* 4H-silicon carbide, P in an interstitial position (P_i), polytype 4H, total charge Q = +1: r2SCAN d(P–C) to the closest C atom 1.77 Å, P–C stretching force constant for the nearest C atom 17.5 eV/Å², P–C distance to the 2nd nearest C atom 1.81 Å, radial P–C force constant k_r (2nd closest neighbouring C atom) 14.0 eV/Å², d(P–Si) to the closest Si atom 2.02 Å, P–Si stretching force constant for the nearest Si atom 26.0 eV/Å²